First-principles data

When RuCr2Sr6O12 (P-1) is calculated with r2SCAN+U, the Cr 3d PDOS per atom integrated over occupied states is 4.0, the mean energy of the filled chromium 3d states measured from the valence band edge is -2.98 eV, the Ru 4d PDOS per atom integrated over occupied states is 5.6, the mean energy of the filled ruthenium 4d states measured from the valence band edge is -4.68 eV, the O 2p PDOS per atom integrated over occupied states is 5.1 and the mean energy of the filled oxygen 2p states measured from the valence band edge is -2.84 eV.
When BiIn4Mg3 (C2/m) is calculated with r2SCAN, the Bi 6p PDOS per atom integrated over occupied states is 3.8 and the mean energy of the filled bismuth 6p states measured from the Fermi level is -3.16 eV.
When EuGa2 (P6/mmm) is calculated with r2SCAN, the Eu 5d PDOS per atom integrated over occupied states is 1.5, the mean energy of the filled europium 5d states measured from the Fermi level is -2.47 eV, the Eu 4f PDOS per atom integrated over occupied states is 6.8, the mean energy of the filled europium 4f states measured from the Fermi level is -0.28 eV, the Ga 4s PDOS per atom integrated over occupied states is 1.0 and the mean energy of the filled gallium 4s states measured from the Fermi level is -6.60 eV.
We ran r2SCAN on Bi2Sn9Ba3 (Immm) and found that its Ba 5p PDOS per atom integrated over occupied states is 6.0, its mean energy of the filled barium 5p states measured from the Fermi level is -14.35 eV, its Sn 5s PDOS per atom integrated over occupied states is 1.6, its mean energy of the filled tin 5s states measured from the Fermi level is -7.07 eV, its Sn 5p PDOS per atom integrated over occupied states is 2.7 and its mean energy of the filled tin 5p states measured from the Fermi level is -2.90 eV.
When Hf2BTe (R-3m) is calculated with r2SCAN, the Te 5p PDOS per atom integrated over occupied states is 4.4 and the mean energy of the filled tellurium 5p states measured from the Fermi level is -3.94 eV.
We ran r2SCAN on CdBiTlF6 (P-31c) and found that its Bi 6p PDOS per atom integrated over occupied states is 1.0, its mean energy of the filled bismuth 6p states measured from the valence band edge is -4.12 eV, its Cd 4d PDOS per atom integrated over occupied states is 9.9, its mean energy of the filled cadmium 4d states measured from the valence band edge is -6.15 eV, its F 2p PDOS per atom integrated over occupied states is 5.7 and its mean energy of the filled fluorine 2p states measured from the valence band edge is -3.04 eV.
When Al2Ga5Zn4 (C2/m) is calculated with r2SCAN, the Al 3p PDOS per atom integrated over occupied states is 2.5 and the mean energy of the filled aluminum 3p states measured from the Fermi level is -4.29 eV.
When UTl5Te4 (C2/m) is calculated with r2SCAN+rVV10, the Tl 6s PDOS per atom integrated over occupied states is 1.7, the mean energy of the filled thallium 6s states measured from the Fermi level is -5.84 eV, the Tl 6p PDOS per atom integrated over occupied states is 1.2, the U 6d PDOS per atom integrated over occupied states is 2.1, the U 5f PDOS per atom integrated over occupied states is 3.1 and the mean energy of the filled uranium 5f states measured from the Fermi level is -0.52 eV.
We ran r2SCAN on Ga3Rh2 (P-3m1) and found that its Rh 4d PDOS per atom integrated over occupied states is 8.4, its mean energy of the filled rhodium 4d states measured from the Fermi level is -2.73 eV, its Ga 4s PDOS per atom integrated over occupied states is 1.0, its mean energy of the filled gallium 4s states measured from the Fermi level is -7.15 eV, its Ga 4p PDOS per atom integrated over occupied states is 2.0 and its mean energy of the filled gallium 4p states measured from the Fermi level is -3.83 eV.
When ThCr2Si2-type Co2TlS2 is calculated with r2SCAN, the Tl 6s PDOS per atom integrated over occupied states is 1.8, the mean energy of the filled thallium 6s states measured from the Fermi level is -5.32 eV, the Tl 6p PDOS per atom integrated over occupied states is 1.0, the Co 3d PDOS per atom integrated over occupied states is 7.6, the mean energy of the filled cobalt 3d states measured from the Fermi level is -2.59 eV and the S 3p PDOS per atom integrated over occupied states is 4.8.
We ran r2SCAN on InNi2Sc3 (P4/mmm) and found that its In 5p PDOS per atom integrated over occupied states is 2.5 and its mean energy of the filled indium 5p states measured from the Fermi level is -2.62 eV.
When AuNiLa2 (Pmc21) is calculated with r2SCAN, the La 5d PDOS per atom integrated over occupied states is 2.3, the mean energy of the filled lanthanum 5d states measured from the Fermi level is -1.95 eV, the La 4f PDOS per atom integrated over occupied states is 0.2, the mean energy of the filled lanthanum 4f states measured from the Fermi level is -1.79 eV, the Ni 3d PDOS per atom integrated over occupied states is 8.9 and the mean energy of the filled nickel 3d states measured from the Fermi level is -1.59 eV.